PBEsol+DMFT predicts that Ag_Rh (site 2 of 3) in Sr₂Rh₄NiSb₃ (space group C222, #21) (1 in 12) has a largest lasting moment of a d shell in the paramagnet of 0.512 μB and a largest instantaneous moment of a d shell of 1.159 μB.
rMS-RPBEl predicts that Ga3AlP2NAs (space group Pm) has a formation energy of -0.27 eV/atom.
MACE-MPA-0 (machine-learned potential) gives V_Cd× in Mg₂CdZnSe₄ (space group P3m1, #156) (32-atom cell, from the pure elements) a formation energy of 2.31 eV.
SevenNet-l3i5 (machine-learned potential) predicts that BaIr2PdGa4 (space group R-3m) has a volume of 19.2 Å³/atom.
DFT-HSE06 predicts that the (100) face of CsAlTe₂ (space group I4/mcm, #140) (13.4 Å film) has an ionization energy of 5.72 eV.
DFT-HSE06 predicts that MgZnSe2 (space group Cm) has a formation energy of -1.13 eV/atom.
DFT-PBEsol gives the (11-20) surface of Pt2PdTe6 (space group P-31m) (10.5 Å film) a density of states within about 0.2 eV of the Fermi level of 0.364 states/eV per atom.
DFT (LDA) predicts that NiCu₄Ag₂Zn (space group P4/mmm, #123) (remark: doubtful: it includes the strain energy of another functional's geometry) has a formation energy of 0.09 eV/atom.
SCAN gives Zr4GaC2P (space group P-6m2) (remark: doubtful: it includes the strain energy of another functional's geometry) a formation energy of -1.05 eV/atom.
rVV10 gives a sheet of InSbSTe2 (space group Pm) (1 layer) (remark: doubtful) an electron affinity of 5.13 eV.
DFT-HSE06 gives Cᵢ× in Rh₃Zn (space group P6₃/mmc, #194) (24-atom cell) a density of states within about 0.4 eV of the Fermi level of 0.544 states/eV per atom.
DFT-PBEsol gives the (100) face of Rb₂AuCuTe₂ (space group C2/m, #12) (8.0 Å film) a surface energy of 0.07 J/m2.
DFT-r2SCAN gives V_P× (next to 4 Ga) in In₂Ga₃P₅ (space group I4̄m2, #119) (30-atom cell) a mean outward shift of the defect site's first shell of neighbours of -0.122 Å and a largest shift of a host atom of 0.165 Å.
DFT (LDA) gives Ga_V in tetragonal spinel ZnV₂O₄ (1 in 8) a density of states within about 0.4 eV of the Fermi level of 0.562 states/eV per atom, a spin polarisation near the Fermi level of -2.44 %, a net spin moment of the cell of 1.221 μB and a largest spin moment on one atom of 1.633 μB.
OFR2 predicts that Ta substituting for V (10-fold site) in VNi (space group Pnma) (1 in 16) has a density of states within about 0.4 eV of the Fermi level of 1.007 states/eV per atom.
DFT-PBEsol predicts that HfZrTi₆Ge₄ (space group Amm2, #38) (remark: doubtful: it relaxed to a cell whose proportions differ from the given one's by over 8%) has a density of states within about 0.4 eV of the Fermi level of 0.914 states/eV per atom, a highest zone-centre vibration of the computed cell of 341.7 cm⁻¹ and an energy of mixing from ZrTi3Ge2 and HfTi3Ge2 in the I4mm structure of 0.099 meV/atom.
DFT (LDA) predicts that Zn_Ge (site 1 of 2) in germanium (space group P4₃2₁2, #96) (1 in 48) (remark: doubtful: it includes the strain energy of another functional's geometry) has a substitution energy of 1.30 eV.
r2SCAN+rVV10 predicts that the (11-20) surface of FePt2Au (space group R-3m) (5.5 Å film) has a density of states within about 0.2 eV of the Fermi level of 0.621 states/eV per atom, a spin polarisation near the Fermi level of -51.10 % and a largest spin moment on one atom of 3.428 μB.
PET-MAD-S 1.6 (machine-learned potential) gives the (112̄0) face of HfTi₂SiC₄ (space group P3m1, #156) (5.0 Å film) a surface energy of 2.03 J/m2.
DFT-PBEsol predicts that Ca2AgAu3Si2S8 (space group P2) has a volume of 21.8 Å³/atom.
DFT-r2SCAN gives the (110) face of PtCu₂Al (space group F4̄3m, #216) (8.4 Å film) a work function of 4.89 eV.
DFT (LDA) predicts that AlSiS₃ (space group P3̄1m, #162) has a mean electron effective mass of 0.41 m_e.
DFT-r2SCAN predicts that In₂Ga₂S₃Se₃ (space group C2, #5) has a lattice constant a of 11.37 Å, a lattice constant b of 6.566 Å and a lattice constant c of 7.034 Å.
r2SCAN+D3(BJ) predicts that V_In× in RbInP (space group C2/m, #12) (36-atom cell) (remark: doubtful) has a net spin moment of the cell of 0.500 μB and a largest spin moment on one atom of 0.148 μB.